Relaxed structures from a DFT study of these cases:
- a 2-atom Sn cluster on monolayer 1T-HfS2
- a single Sn adatom on monolayer 1T-HfS2
- a 3-atom Sn cluster on monolayer 1T-HfS2
- a 4-atom Sn cluster on monolayer 1T-HfS2
- a 5-atom Sn cluster on monolayer 1T-HfS2
- a 6-atom Sn cluster on monolayer 1T-HfS2

They can include metastable forms and reference structures, such as a clean host or a free molecule. Learned potentials proposed many of the starting structures, and made any amorphous part.

A slab (Hf16S32Sn), relaxed in r2SCAN+rVV10:
49
Lattice="14.534 0 0 7.267 12.5868 0 0 0 21.4" pbc="T T F"
S 9.03 5.213 1.905
S 12.774 5.214 1.904
S 10.902 8.456 1.904
S 3.634 2.098 2.046
S 7.227 2.085 2.007
S 10.902 2.112 2.019
S 14.574 2.086 2.007
S 5.42 5.217 2.007
S 16.381 5.217 2.007
S 7.28 8.385 2.019
S 14.522 8.385 2.014
S 18.168 8.383 2.024
S 16.344 11.543 2.025
S 19.992 11.543 2.027
S 9.093 11.578 2.007
S 12.709 11.577 2.007
Hf 10.902 6.294 3.115
Hf 9.018 3.112 3.394
Hf 12.782 3.115 3.398
Hf 7.205 6.254 3.394
Hf 14.589 6.254 3.396
Hf 16.346 9.437 3.448
Hf 9.089 9.512 3.398
Hf 12.711 9.507 3.396
Hf 0.001 0.001 3.484
Hf 3.633 0.02 3.5
Hf 10.902 0 3.456
Hf 1.833 3.136 3.5
Hf 5.428 3.134 3.502
Hf 18.163 6.296 3.48
Hf 5.451 9.441 3.456
Hf 14.534 12.582 3.479
S 10.902 4.261 4.827
S 9.142 7.311 4.827
S 12.662 7.31 4.827
S 1.811 1.046 4.943
S 5.457 1.044 4.941
S 9.088 1.077 4.895
S 12.715 1.077 4.898
S 3.633 4.204 4.941
S 7.293 4.21 4.892
S 14.509 4.211 4.895
S 5.476 7.332 4.895
S 16.325 7.333 4.895
S 7.291 10.473 4.898
S 10.901 10.46 4.895
S 14.514 10.472 4.895
S 18.168 10.489 4.895
Sn 10.896 6.291 6.468

A slab (Hf16S32Sn), relaxed in PBEsol:
49
Lattice="14.3895 0 0 7.1948 12.4617 0 0 0 21.1873" pbc="T T F"
S 8.943 5.163 1.867
S 12.644 5.163 1.867
S 10.793 8.369 1.867
S 3.598 2.078 1.999
S 7.148 2.061 1.963
S 10.794 2.093 1.976
S 14.435 2.062 1.964
S 5.359 5.16 1.963
S 16.224 5.161 1.962
S 7.209 8.301 1.976
S 14.378 8.301 1.971
S 17.987 8.297 1.978
S 16.179 11.429 1.978
S 19.796 11.429 1.98
S 9.004 11.47 1.964
S 12.582 11.471 1.962
Hf 10.793 6.231 3.099
Hf 10.793 -0.001 3.418
Hf 8.926 3.08 3.357
Hf 12.657 3.082 3.363
Hf 7.13 6.19 3.357
Hf 14.448 6.191 3.359
Hf 17.983 6.234 3.447
Hf 5.396 9.347 3.418
Hf 16.186 9.345 3.413
Hf 8.998 9.421 3.363
Hf 12.586 9.417 3.359
Hf 14.39 12.457 3.448
Hf -0.001 0 3.451
Hf 3.597 0.023 3.468
Hf 1.818 3.104 3.468
Hf 5.373 3.102 3.47
S 10.791 4.204 4.8
S 9.036 7.244 4.8
S 12.549 7.246 4.8
S 1.791 1.034 4.919
S 5.405 1.033 4.918
S 9 1.067 4.869
S 12.585 1.066 4.872
S 3.597 4.164 4.918
S 7.22 4.169 4.865
S 14.366 4.169 4.868
S 5.423 7.261 4.869
S 16.161 7.262 4.869
S 7.215 10.366 4.872
S 10.794 10.357 4.868
S 14.369 10.365 4.869
S 17.988 10.385 4.869
Sn 10.789 6.229 6.43

A slab (Hf16S32Sn), relaxed in rev-vdW-DF2:
49
Lattice="14.5171 0 0 7.2586 12.5722 0 0 0 21.3752" pbc="T T F"
S 9.022 5.209 1.891
S 12.756 5.208 1.891
S 10.888 8.443 1.891
S 3.63 2.096 2.027
S 7.212 2.079 1.989
S 10.89 2.109 2.002
S 14.562 2.08 1.991
S 5.406 5.207 1.989
S 16.369 5.208 1.989
S 7.272 8.376 2.002
S 14.508 8.376 1.997
S 18.147 8.371 2.006
S 16.323 11.53 2.006
S 19.971 11.53 2.008
S 9.082 11.572 1.991
S 12.695 11.572 1.989
Hf 10.889 6.287 3.121
Hf 10.889 -0.001 3.45
Hf 9.004 3.107 3.385
Hf 12.77 3.109 3.392
Hf 7.193 6.245 3.385
Hf 14.576 6.246 3.387
Hf 5.444 9.43 3.45
Hf 16.329 9.428 3.445
Hf 9.078 9.505 3.392
Hf 12.697 9.501 3.387
Hf -0.001 0 3.484
Hf 3.629 0.022 3.498
Hf 1.834 3.131 3.499
Hf 5.421 3.13 3.501
Hf 18.143 6.289 3.48
Hf 14.518 12.567 3.48
S 10.887 4.244 4.831
S 9.119 7.306 4.831
S 12.658 7.308 4.83
S 9.079 1.077 4.905
S 12.696 1.076 4.907
S 7.285 4.206 4.9
S 14.492 4.207 4.902
S 5.472 7.324 4.905
S 16.304 7.326 4.905
S 10.889 10.447 4.902
S 7.28 10.457 4.907
S 14.496 10.456 4.905
S 18.147 10.477 4.906
S 1.807 1.044 4.954
S 5.452 1.042 4.953
S 3.629 4.2 4.953
Sn 10.885 6.284 6.494

A slab (Hf16S32Sn2, net moment 0.5 μB), relaxed in r2SCAN+rVV10:
50
Lattice="14.534 0 0 7.267 12.5868 0 0 0 21.4" pbc="T T F"
S 10.865 2.087 1.934
S 14.573 2.086 1.935
S 12.717 5.307 1.927
S 3.647 2.09 2.031
S 7.252 2.087 2.034
S 5.452 5.231 2.029
S 9.089 5.235 2.027
S 16.349 5.234 2.017
S 7.279 8.384 2.017
S 10.906 8.427 2.004
S 14.528 8.427 2.002
S 18.157 8.385 2.012
S 9.129 11.525 1.994
S 16.303 11.523 1.991
S 19.986 11.529 1.967
S 12.717 11.551 2.047
Hf 12.717 3.174 3.237
Hf 1.831 3.116 3.432
Hf 9.061 3.116 3.432
Hf 10.903 6.344 3.403
Hf 14.534 6.338 3.394
Hf 5.452 9.435 3.43
Hf 7.308 12.555 3.367
Hf 18.124 12.551 3.355
Hf 5.445 3.15 3.49
Hf 3.63 6.29 3.452
Hf 7.27 6.293 3.461
Hf 9.082 9.439 3.473
Hf 16.352 9.433 3.467
Hf 12.715 9.451 3.481
Hf 10.906 12.583 3.496
Hf 14.521 12.58 3.497
S 12.713 1.088 4.77
S 1.776 1.049 4.891
S 9.126 1.044 4.884
S 5.451 1.051 4.94
S 3.61 4.189 4.903
S 7.293 4.187 4.903
S 10.973 4.182 4.856
S 14.466 4.187 4.852
S 5.451 7.349 4.888
S 9.102 7.332 4.899
S 12.722 7.32 4.878
S 16.337 7.331 4.892
S 7.253 10.514 4.875
S 10.895 10.483 4.925
S 14.543 10.481 4.922
S 18.18 10.516 4.867
Sn 12.72 4.123 6.943
Sn 12.782 1.187 7.337

A slab (Hf16S32Sn2), relaxed in r2SCAN+rVV10:
50
Lattice="14.534 0 0 7.267 12.5868 0 0 0 21.4" pbc="T T F"
S 7.295 2.071 1.918
S 5.414 5.246 1.884
S 7.289 8.466 1.923
S 3.568 2.087 2.008
S 10.967 2.092 1.998
S 9.127 5.229 1.951
S 16.311 5.201 2.029
S 14.511 8.369 2.036
S 18.157 8.415 1.953
S 12.692 11.518 2.021
S 16.366 11.54 1.992
S 9.077 11.557 2.043
S 20.012 11.615 1.979
S 14.55 2.117 2.08
S 12.717 5.233 2.067
S 10.876 8.372 2.065
Hf 7.272 6.33 3.206
Hf 5.458 3.11 3.275
Hf 18.127 6.297 3.325
Hf 19.984 9.524 3.343
Hf 9.141 3.087 3.36
Hf 16.348 9.446 3.428
Hf 14.537 12.571 3.416
Hf 0.011 0.004 3.517
Hf 1.803 3.116 3.535
Hf 12.733 3.135 3.527
Hf 10.907 6.261 3.482
Hf 14.531 6.294 3.499
Hf 12.7 9.431 3.475
Hf 9.068 9.474 3.471
Hf 10.903 12.579 3.483
Hf 18.175 12.58 3.461
S 5.481 1.103 4.843
S 7.274 4.22 4.756
S 5.451 7.364 4.771
S 12.702 1.031 4.946
S 9.07 1.059 4.868
S 10.852 4.166 4.912
S 3.751 4.264 4.905
S 8.956 7.289 4.902
S 12.696 7.329 4.935
S 16.397 7.337 4.871
S 7.227 10.454 4.908
S 10.889 10.481 4.928
S 14.542 10.497 4.884
S 18.181 10.47 4.865
S 1.842 1.039 4.967
S 14.549 4.199 4.967
Sn 5.747 4.081 6.845
Sn 6.866 7.003 6.872

A slab (Hf16S32Sn2), relaxed in PBEsol:
50
Lattice="14.3895 0 0 7.1948 12.4617 0 0 0 21.1873" pbc="T T F"
S 10.775 2.045 1.926
S 14.409 2.086 1.883
S 8.994 5.189 1.949
S 12.601 5.243 1.919
S 7.192 8.31 1.946
S 9.04 11.407 1.918
S 19.751 11.425 1.925
S 3.617 2.045 1.951
S 7.191 2.055 1.982
S 5.384 5.184 1.967
S 16.17 5.229 1.951
S 10.81 8.318 1.967
S 14.384 8.335 1.987
S 17.965 8.317 1.979
S 12.612 11.405 1.987
S 16.161 11.407 1.985
Hf 12.581 3.149 3.245
Hf 7.217 12.436 3.247
Hf 1.84 3.142 3.303
Hf 5.404 3.114 3.42
Hf 8.993 3.11 3.405
Hf 7.199 6.232 3.387
Hf 10.785 6.239 3.401
Hf 17.99 6.239 3.417
Hf 14.371 6.288 3.413
Hf 8.997 9.334 3.399
Hf 19.781 9.346 3.401
Hf 10.831 12.417 3.411
Hf 17.927 12.426 3.388
Hf 7.186 -0.001 3.466
Hf 12.579 9.338 3.471
Hf 16.183 9.339 3.467
S 1.776 1.07 4.844
S 3.57 4.138 4.844
S 10.837 4.13 4.822
S 14.401 4.12 4.845
S 7.196 10.432 4.819
S 5.377 1.039 4.889
S 9.015 1.041 4.885
S 12.624 1.059 4.872
S 7.203 4.156 4.859
S 12.576 7.244 4.9
S 5.403 7.277 4.857
S 8.987 7.265 4.856
S 16.183 7.252 4.889
S 10.763 10.385 4.898
S 14.385 10.382 4.914
S 18.003 10.4 4.885
Sn 14.532 0.392 6.726
Sn 13.002 3.048 6.73

A slab (Hf16S32Sn2, net moment 0.5 μB), relaxed in rev-vdW-DF2:
50
Lattice="14.5171 0 0 7.2586 12.5722 0 0 0 21.3752" pbc="T T F"
S 10.849 2.082 1.911
S 14.56 2.081 1.91
S 12.702 5.313 1.903
S 19.963 11.514 1.95
S 3.648 2.082 2.015
S 7.242 2.082 2.017
S 5.446 5.224 2.015
S 9.075 5.229 2.008
S 16.334 5.229 2
S 7.273 8.377 2.002
S 10.895 8.423 1.989
S 14.51 8.425 1.985
S 18.136 8.378 1.998
S 9.127 11.508 1.98
S 12.701 11.537 2.038
S 16.276 11.507 1.976
Hf 12.703 3.178 3.216
Hf 18.098 12.534 3.345
Hf 1.831 3.111 3.422
Hf 9.051 3.11 3.424
Hf 10.889 6.336 3.396
Hf 14.517 6.334 3.386
Hf 18.143 6.283 3.449
Hf 5.445 9.423 3.428
Hf 7.303 12.538 3.353
Hf 5.44 3.146 3.489
Hf 7.262 6.285 3.457
Hf 9.073 9.427 3.474
Hf 12.701 9.439 3.486
Hf 16.332 9.422 3.469
Hf 10.895 12.567 3.501
Hf 14.504 12.565 3.502
S 12.698 1.095 4.763
S 1.768 1.048 4.901
S 9.119 1.044 4.897
S 3.602 4.182 4.913
S 7.287 4.18 4.914
S 10.961 4.176 4.856
S 14.45 4.18 4.851
S 5.443 7.339 4.898
S 9.091 7.32 4.909
S 12.706 7.305 4.889
S 16.315 7.319 4.902
S 7.243 10.506 4.885
S 10.88 10.469 4.943
S 14.526 10.467 4.941
S 18.16 10.506 4.88
S 5.443 1.051 4.956
Sn 12.708 4.131 6.954
Sn 12.775 1.146 7.334

A slab (Hf16S32Sn3), relaxed in r2SCAN+rVV10:
51
Lattice="14.534 0 0 7.267 12.5868 0 0 0 21.4" pbc="T T F"
S 10.874 2.134 1.861
S 14.6 2.111 1.92
S 12.738 5.329 1.949
S 16.29 11.498 1.947
S 20.02 11.493 1.903
S 3.66 2.101 2.042
S 7.259 2.092 2.029
S 9.099 5.264 2.019
S 7.294 8.385 2.027
S 10.923 8.43 2.028
S 14.52 8.405 2.035
S 9.167 11.508 1.975
S 12.701 11.521 2.032
S 5.455 5.25 2.06
S 16.348 5.249 2.065
S 18.17 8.404 2.06
Hf 12.725 3.177 3.206
Hf 18.148 12.565 3.188
Hf 7.329 12.547 3.301
Hf 9.056 3.163 3.374
Hf 10.9 6.36 3.426
Hf 5.497 9.419 3.436
Hf 14.478 12.553 3.43
Hf 1.85 3.116 3.459
Hf 5.446 3.153 3.505
Hf 7.262 6.294 3.498
Hf 14.527 6.331 3.471
Hf 18.16 6.292 3.498
Hf 9.092 9.437 3.497
Hf 12.707 9.444 3.523
Hf 16.312 9.421 3.45
Hf 10.904 12.583 3.506
S 12.689 1.051 4.663
S 9.153 1.023 4.837
S 10.941 4.151 4.838
S 1.75 1.021 4.882
S 5.462 1.029 4.934
S 14.428 4.142 4.89
S 3.605 4.176 4.943
S 7.304 4.166 4.912
S 9.093 7.328 4.926
S 12.693 7.314 4.939
S 5.443 7.363 4.93
S 16.324 7.354 4.935
S 7.242 10.534 4.872
S 14.548 10.501 4.933
S 18.154 10.591 4.874
S 10.881 10.485 4.952
Sn 12.586 3.925 6.927
Sn 17.356 12.252 6.944
Sn 12.727 0.98 7.218

A slab (Hf16S32Sn3), relaxed in r2SCAN+rVV10:
51
Lattice="14.534 0 0 7.267 12.5868 0 0 0 21.4" pbc="T T F"
S 10.941 8.374 1.915
S 19.948 11.511 1.932
S 9.117 11.557 1.92
S 3.654 2.129 2.027
S 7.261 2.108 2.044
S 10.898 2.113 2.015
S 14.575 2.157 1.977
S 12.76 5.243 1.997
S 9.073 5.269 2.031
S 16.386 5.261 2.027
S 7.246 8.365 1.979
S 14.591 8.369 2.001
S 18.14 8.358 2.021
S 12.728 11.549 1.973
S 16.341 11.534 2.027
S 5.44 5.246 2.066
Hf 9.102 9.427 3.249
Hf 14.475 0.028 3.257
Hf 3.653 0.028 3.383
Hf 10.881 0.007 3.438
Hf 10.957 6.27 3.392
Hf 12.774 9.411 3.364
Hf 19.927 9.411 3.396
Hf 5.453 3.139 3.511
Hf 12.716 3.144 3.455
Hf 9.082 3.15 3.465
Hf 16.358 3.213 3.463
Hf 7.221 6.274 3.459
Hf 14.547 6.288 3.482
Hf 18.156 6.295 3.533
Hf 16.346 9.447 3.485
Hf 14.527 12.582 3.471
S 12.741 1.01 4.839
S 10.88 10.438 4.822
S 7.299 10.521 4.762
S 1.754 0.994 4.867
S 5.399 1.018 4.916
S 9.08 1.04 4.912
S 7.267 4.207 4.925
S 10.906 4.211 4.891
S 14.52 4.181 4.909
S 16.331 7.348 4.941
S 5.463 7.381 4.932
S 9.117 7.401 4.882
S 12.697 7.355 4.883
S 14.496 10.466 4.903
S 18.185 10.49 4.884
S 3.614 4.176 4.958
Sn 10.023 8.977 6.901
Sn 2.243 0.2 7.271
Sn 7.6 10.602 7.338

A slab (Hf16S32Sn3, net moment 1.9 μB), relaxed in r2SCAN+rVV10:
51
Lattice="14.534 0 0 7.267 12.5868 0 0 0 21.4" pbc="T T F"
S 10.851 8.364 1.895
S 14.595 8.373 1.919
S 12.729 11.608 1.898
S 3.653 2.146 2.019
S 10.893 2.106 2.03
S 14.554 2.103 2.019
S 7.269 2.152 2.017
S 9.037 5.227 2.019
S 12.73 5.246 1.991
S 16.401 5.237 2.018
S 7.234 8.362 2.027
S 18.21 8.368 2.026
S 9.095 11.541 2.005
S 16.362 11.539 1.998
S 19.992 11.524 2.033
S 5.456 5.252 2.073
Hf 12.702 9.447 3.132
Hf 3.631 0.056 3.395
Hf 7.271 0.058 3.382
Hf 12.72 3.141 3.447
Hf 10.855 6.259 3.372
Hf 14.576 6.258 3.394
Hf 9.035 9.415 3.39
Hf 16.4 9.417 3.402
Hf 10.904 0 3.453
Hf 14.533 0.002 3.455
Hf 9.088 3.144 3.497
Hf 16.347 3.144 3.489
Hf 5.448 3.158 3.515
Hf 3.643 6.283 3.519
Hf 7.256 6.286 3.522
Hf 5.451 9.443 3.502
S 12.702 7.43 4.768
S 10.975 10.441 4.78
S 14.441 10.451 4.779
S 1.829 1.022 4.896
S 5.448 0.995 4.882
S 9.056 1.018 4.895
S 12.712 1.047 4.898
S 10.909 4.228 4.894
S 14.512 4.219 4.894
S 9.128 7.361 4.883
S 16.301 7.361 4.888
S 7.297 10.477 4.902
S 18.129 10.483 4.902
S 3.617 4.183 4.953
S 7.269 4.186 4.953
S 5.444 7.346 4.958
Sn 12.657 7.557 7.38
Sn 11.311 10.209 7.366
Sn 14.288 10.366 7.385

A slab (Hf16S32Sn3), relaxed in r2SCAN+rVV10:
51
Lattice="14.534 0 0 7.267 12.5868 0 0 0 21.4" pbc="T T F"
S 14.562 2.162 1.919
S 7.314 8.37 1.939
S 9.154 11.521 1.949
S 19.948 11.532 1.861
S 3.628 2.085 2.031
S 7.269 2.079 2.035
S 10.91 2.138 1.958
S 5.441 5.237 2.012
S 9.113 5.253 2.004
S 12.745 5.319 2.012
S 16.341 5.291 2.029
S 10.961 8.395 2.031
S 18.108 8.38 2.002
S 16.322 11.487 2.037
S 14.538 8.4 2.094
S 12.756 11.513 2.054
Hf 21.788 12.584 3.162
Hf 10.847 0.032 3.307
Hf 5.453 9.388 3.265
Hf 9.077 3.162 3.449
Hf 12.713 3.221 3.372
Hf 16.346 3.209 3.412
Hf 7.272 6.272 3.426
Hf 9.12 9.391 3.409
Hf 10.947 12.552 3.435
Hf 7.267 0.007 3.515
Hf 5.447 3.141 3.458
Hf 3.641 6.284 3.477
Hf 10.893 6.292 3.494
Hf 14.523 6.299 3.54
Hf 16.313 9.403 3.525
Hf 12.714 9.427 3.55
S 12.754 1.025 4.746
S 1.714 1.013 4.835
S 5.459 7.393 4.847
S 7.231 10.54 4.772
S 5.418 1.04 4.926
S 9.135 1.036 4.88
S 14.512 4.144 4.905
S 3.608 4.179 4.906
S 7.257 4.195 4.894
S 10.913 4.163 4.891
S 9.048 7.349 4.9
S 10.842 10.491 4.925
S 18.26 10.545 4.879
S 12.691 7.323 4.975
S 16.368 7.332 4.966
S 14.542 10.488 4.972
Sn 20.094 10.37 6.896
Sn 1.249 0.532 7.346
Sn 12.904 0.719 7.316

A slab (Hf16S32Sn3), relaxed in r2SCAN+rVV10:
51
Lattice="14.534 0 0 7.267 12.5868 0 0 0 21.4" pbc="T T F"
S 10.896 2.111 1.945
S 14.531 2.096 1.95
S 16.335 11.529 1.921
S 19.993 11.528 1.945
S 3.644 2.091 1.982
S 7.259 2.134 1.952
S 5.458 5.249 2.003
S 9.09 5.263 2.002
S 12.708 5.264 1.975
S 16.35 5.257 1.982
S 7.287 8.387 2.002
S 18.195 8.366 1.952
S 9.096 11.521 1.975
S 14.4 8.453 2.147
S 12.704 11.39 2.147
S 11 8.449 2.182
Hf 7.253 0.048 3.311
Hf 16.384 9.403 3.311
Hf 3.635 0.007 3.415
Hf 16.335 3.138 3.392
Hf 5.443 3.152 3.44
Hf 9.102 3.15 3.415
Hf 12.715 3.15 3.391
Hf 3.635 6.285 3.441
Hf 10.898 6.299 3.446
Hf 14.541 6.29 3.415
Hf 9.086 9.435 3.446
Hf 5.462 9.455 3.414
Hf 7.27 12.583 3.391
Hf 18.164 12.584 3.363
Hf 7.27 6.294 3.454
Hf 12.704 9.432 3.917
S 9.083 1.035 4.812
S 12.699 1.039 4.813
S 1.79 1.063 4.842
S 14.533 4.166 4.842
S 18.155 10.495 4.812
S 5.477 1.047 4.857
S 3.618 4.187 4.856
S 7.273 4.181 4.864
S 10.901 4.157 4.861
S 9.069 7.334 4.905
S 5.441 7.355 4.864
S 16.362 7.367 4.857
S 7.234 10.509 4.861
S 14.748 10.612 4.923
S 12.735 7.131 4.992
S 10.727 10.61 4.991
Sn 12.993 9.598 6.984
Sn 15.689 11.155 7.434
Sn 13.967 10.158 9.418

A slab (Hf16S32Sn3), relaxed in r2SCAN+rVV10:
51
Lattice="14.534 0 0 7.267 12.5868 0 0 0 21.4" pbc="T T F"
S 10.857 2.122 1.858
S 14.595 2.107 1.903
S 12.723 5.329 1.947
S 16.28 11.49 1.946
S 20.006 11.48 1.903
S 3.651 2.094 2.038
S 7.249 2.09 2.02
S 9.083 5.263 2.021
S 7.28 8.377 2.038
S 10.909 8.424 2.029
S 14.509 8.405 2.035
S 9.154 11.497 1.978
S 12.693 11.514 2.029
S 5.442 5.247 2.069
S 16.343 5.247 2.067
S 18.159 8.396 2.067
Hf 12.726 3.176 3.195
Hf 18.146 12.565 3.193
Hf 7.326 12.553 3.292
Hf 1.848 3.116 3.448
Hf 9.06 3.16 3.379
Hf 10.907 6.355 3.43
Hf 5.494 9.426 3.446
Hf 14.482 12.55 3.429
Hf 5.449 3.149 3.5
Hf 7.264 6.292 3.501
Hf 14.527 6.335 3.465
Hf 18.159 6.296 3.509
Hf 9.096 9.436 3.499
Hf 12.712 9.443 3.53
Hf 16.31 9.424 3.464
Hf 10.909 12.58 3.497
S 12.697 1.062 4.656
S 9.153 1.025 4.834
S 10.957 4.149 4.835
S 1.76 1.027 4.87
S 5.469 1.034 4.928
S 14.437 4.143 4.885
S 3.613 4.176 4.936
S 7.315 4.169 4.916
S 9.106 7.335 4.929
S 12.708 7.313 4.941
S 5.459 7.371 4.936
S 16.331 7.354 4.94
S 7.257 10.55 4.869
S 14.555 10.513 4.94
S 18.167 10.6 4.883
S 10.891 10.496 4.956
Sn 12.596 3.932 6.94
Sn 17.429 12.297 6.936
Sn 12.823 0.989 7.22

A slab (Hf16S32Sn3), relaxed in r2SCAN+rVV10:
51
Lattice="14.534 0 0 7.267 12.5868 0 0 0 21.4" pbc="T T F"
S 10.938 8.357 1.932
S 19.937 11.514 1.933
S 9.097 11.559 1.907
S 3.63 2.13 2.026
S 7.254 2.111 2.041
S 10.892 2.113 2.019
S 14.558 2.155 1.988
S 12.747 5.238 2.014
S 9.073 5.264 2.046
S 16.366 5.255 2.047
S 7.237 8.356 1.96
S 14.575 8.354 1.992
S 18.133 8.35 2.01
S 12.731 11.536 1.973
S 16.336 11.526 2.01
S 5.431 5.238 2.052
Hf 9.101 9.432 3.247
Hf 14.472 0.016 3.264
Hf 3.661 0.02 3.357
Hf 10.881 0 3.438
Hf 10.949 6.277 3.416
Hf 12.779 9.416 3.365
Hf 19.927 9.409 3.386
Hf 5.455 3.142 3.505
Hf 12.713 3.144 3.467
Hf 9.081 3.152 3.469
Hf 16.358 3.211 3.473
Hf 7.22 6.281 3.456
Hf 14.545 6.297 3.496
Hf 18.161 6.299 3.529
Hf 16.351 9.444 3.477
Hf 14.538 12.582 3.457
S 12.753 1.013 4.848
S 7.295 10.512 4.765
S 10.893 10.455 4.826
S 1.769 0.977 4.855
S 5.414 1.013 4.901
S 9.088 1.045 4.901
S 7.274 4.214 4.929
S 10.912 4.215 4.902
S 14.533 4.184 4.927
S 5.469 7.383 4.918
S 9.109 7.423 4.889
S 12.706 7.374 4.888
S 16.344 7.356 4.948
S 14.512 10.48 4.891
S 18.196 10.494 4.886
S 3.627 4.181 4.955
Sn 10.033 8.985 6.92
Sn 2.343 0.138 7.248
Sn 7.609 10.637 7.345

A slab (Hf16S32Sn3), relaxed in r2SCAN+rVV10:
51
Lattice="14.534 0 0 7.267 12.5868 0 0 0 21.4" pbc="T T F"
S 5.462 5.244 1.947
S 16.34 5.243 1.944
S 18.17 8.41 1.926
S 3.634 2.1 1.951
S 7.286 2.097 1.976
S 14.515 2.096 1.976
S 9.094 5.23 1.999
S 12.704 5.231 1.995
S 7.3 8.386 1.956
S 10.9 8.386 2.001
S 14.502 8.388 1.95
S 9.072 11.534 1.982
S 12.728 11.536 1.982
S 19.868 11.62 2.15
S 10.9 1.982 2.173
S 16.473 11.624 2.151
Hf 5.496 9.427 3.327
Hf 16.305 9.423 3.314
Hf 3.633 0.017 3.394
Hf 5.455 3.147 3.394
Hf 9.088 3.146 3.443
Hf 12.71 3.149 3.442
Hf 16.347 3.146 3.389
Hf 3.634 6.295 3.368
Hf 7.26 6.278 3.415
Hf 10.898 6.288 3.448
Hf 14.537 6.275 3.408
Hf 9.091 9.442 3.439
Hf 12.707 9.444 3.439
Hf 7.273 12.583 3.421
Hf 14.528 12.581 3.421
Hf 10.906 0.018 3.902
S 1.843 1.064 4.845
S 5.425 1.062 4.844
S 3.632 4.213 4.817
S 5.439 7.343 4.82
S 16.358 7.346 4.812
S 7.234 4.212 4.86
S 10.901 4.214 4.901
S 14.566 4.215 4.857
S 9.069 7.341 4.863
S 12.732 7.342 4.859
S 18.172 10.241 4.928
S 7.256 10.467 4.861
S 10.902 10.505 4.858
S 14.55 10.464 4.857
S 8.893 1.142 4.989
S 12.903 1.143 4.987
Sn 18.101 12.277 6.978
Sn 18.049 9.165 7.435
Sn 17.902 11.161 9.412

A slab (Hf16S32Sn3), relaxed in PBEsol:
51
Lattice="14.3895 0 0 7.1948 12.4617 0 0 0 21.1873" pbc="T T F"
S 10.753 2.1 1.812
S 14.448 2.08 1.865
S 12.594 5.283 1.902
S 16.112 11.375 1.902
S 19.813 11.371 1.865
S 3.616 2.062 1.993
S 7.178 2.061 1.972
S 5.394 5.193 2.011
S 8.999 5.215 1.972
S 16.179 5.194 2.009
S 7.218 8.3 1.994
S 10.803 8.35 2
S 14.352 8.33 1.993
S 17.981 8.316 2.009
S 9.064 11.382 1.954
S 12.56 11.393 1.999
Hf 12.596 3.149 3.163
Hf 17.96 12.441 3.162
Hf 8.973 3.127 3.336
Hf 7.248 12.431 3.276
Hf 1.831 3.085 3.405
Hf 10.8 6.293 3.4
Hf 14.385 6.274 3.419
Hf 5.44 9.332 3.404
Hf 16.148 9.328 3.42
Hf 14.339 12.424 3.399
Hf 5.398 3.117 3.456
Hf 7.194 6.228 3.456
Hf 17.982 6.233 3.457
Hf 9.005 9.342 3.48
Hf 12.588 9.348 3.52
Hf 10.801 12.454 3.479
S 12.551 1.062 4.644
S 9.057 1.019 4.81
S 10.84 4.108 4.81
S 14.304 4.108 4.848
S 17.985 10.482 4.848
S 1.738 1.025 4.855
S 5.417 1.028 4.906
S 3.578 4.136 4.898
S 7.243 4.126 4.879
S 12.588 7.226 4.926
S 5.402 7.295 4.898
S 9.012 7.256 4.906
S 16.172 7.278 4.902
S 7.175 10.444 4.855
S 10.781 10.392 4.948
S 14.425 10.409 4.926
Sn 12.516 3.898 6.85
Sn 17.27 12.135 6.85
Sn 12.739 0.952 7.182

A slab (Hf16S32Sn3), relaxed in rev-vdW-DF2:
51
Lattice="14.5171 0 0 7.2586 12.5722 0 0 0 21.3752" pbc="T T F"
S 10.845 2.12 1.842
S 14.579 2.101 1.89
S 12.706 5.325 1.926
S 16.259 11.478 1.925
S 19.987 11.469 1.89
S 3.649 2.087 2.023
S 7.241 2.087 2.002
S 5.441 5.24 2.049
S 16.327 5.24 2.04
S 9.072 5.258 2.003
S 7.277 8.369 2.024
S 10.895 8.419 2.018
S 14.485 8.401 2.012
S 18.143 8.386 2.041
S 9.145 11.483 1.973
S 12.673 11.499 2.017
Hf 12.71 3.175 3.19
Hf 18.122 12.55 3.189
Hf 7.315 12.539 3.298
Hf 1.849 3.112 3.441
Hf 9.049 3.157 3.373
Hf 10.894 6.348 3.425
Hf 14.512 6.33 3.447
Hf 5.488 9.413 3.44
Hf 16.291 9.411 3.448
Hf 14.466 12.535 3.424
Hf 5.445 3.146 3.497
Hf 7.256 6.284 3.498
Hf 18.14 6.289 3.498
Hf 9.085 9.425 3.506
Hf 12.697 9.432 3.534
Hf 10.897 12.565 3.505
S 12.672 1.065 4.673
S 9.139 1.023 4.841
S 10.942 4.146 4.841
S 1.755 1.03 4.886
S 5.466 1.033 4.942
S 14.426 4.146 4.881
S 3.608 4.173 4.943
S 7.306 4.163 4.926
S 9.096 7.322 4.943
S 12.698 7.299 4.949
S 16.31 7.346 4.94
S 5.449 7.361 4.943
S 7.244 10.537 4.887
S 14.544 10.499 4.949
S 18.141 10.578 4.881
S 10.88 10.482 4.975
Sn 12.605 3.943 6.96
Sn 17.404 12.255 6.959
Sn 12.847 0.963 7.257
